Crystal  Symmetry  Theory  Theoretical least direct gap by G0W0 with spin-orbit coupling [eV]  Theoretical excess of the least direct gap over the band gap by G0W0 with spin-orbit coupling [eV]
orthorhombic Bi₂SiO₅  Cmc2₁  G0W0 from r2SCAN (with r2SCAN's spin-orbit coupling added)  4.25  0.10
trigonal Al₂Mg₂S₅  P-3m1  G0W0 from r2SCAN  3.98  0.14
rhombohedral NbNaO₃  R3c  G0W0 from r2SCAN (with r2SCAN's spin-orbit coupling added)  4.60  0.00
chalcopyrite SnZnP₂  I-42d  G0W0 from r2SCAN (with r2SCAN's spin-orbit coupling added)  1.70  0.00
CaIn2Se4  R-3m  G0W0 from r2SCAN (with r2SCAN's spin-orbit coupling added)  1.20  0.00
triclinic CaGe₂O₅  P-1  G0W0 from r2SCAN (with r2SCAN's spin-orbit coupling added)  5.51  0.04
tetragonal Bi₃O₂Se₃  I4/mmm  G0W0 from r2SCAN (with r2SCAN's spin-orbit coupling added)  0.57  0.00
cubic Au₂S  Pn-3m  G0W0 from r2SCAN (with r2SCAN's spin-orbit coupling added)  2.88  0.00
orthorhombic NbBiO₄  Pnna  G0W0 from r2SCAN (with r2SCAN's spin-orbit coupling added)  4.38  0.06
tetragonal Ba₄SbAsO  I4mm  G0W0 from r2SCAN (with r2SCAN's spin-orbit coupling added)  1.41  0.00
tetragonal ordered Mg₀.₅Zn₀.₅Te  P-4m2  G0W0 from r2SCAN (with r2SCAN's spin-orbit coupling added)  2.84  0.00
Pb2Sb2Te5  P-3m1  G0W0 from r2SCAN (with r2SCAN's spin-orbit coupling added)  0.21  0.00
monoclinic InSbSe  Pm  G0W0 from r2SCAN (with r2SCAN's spin-orbit coupling added)  1.83  0.27
monoclinic IrS₄  C2/m  G0W0 from r2SCAN (with r2SCAN's spin-orbit coupling added)  2.01  0.02
cubic TaTl₃Se₄  I-43m  G0W0 from r2SCAN (with r2SCAN's spin-orbit coupling added)  2.76  0.00
cubic ordered In₁.₅Ga₀.₅O₃  Ia-3  G0W0 from r2SCAN (with r2SCAN's spin-orbit coupling added)  3.14  0.07
Ti3SnO8  P2  G0W0 from r2SCAN (with r2SCAN's spin-orbit coupling added)  4.37  0.20
double perovskite BiLaSr₂O₆  -  G0W0 from r2SCAN (with r2SCAN's spin-orbit coupling added)  4.35  0.36
Ra3Te2O9  P63/mmc  G0W0 from r2SCAN (with r2SCAN's spin-orbit coupling added)  5.11  0.00
beta-Ga₂O₃  -  G0W0 from r2SCAN (with r2SCAN's spin-orbit coupling added)  5.02  0.09
orthorhombic CdLi₂GeS₄  Pmn2₁  G0W0 from r2SCAN (with r2SCAN's spin-orbit coupling added)  4.07  0.00
tetragonal Al₂SeO₆  P4₂/mnm  G0W0 from r2SCAN (with r2SCAN's spin-orbit coupling added)  4.46  0.00
trigonal MgSr₂BaSi₂O₈  P-3m1  G0W0 from r2SCAN (with r2SCAN's spin-orbit coupling added)  8.04  0.19
Mg2HgSe3  P-4m2  G0W0 from r2SCAN (with r2SCAN's spin-orbit coupling added)  1.71  0.00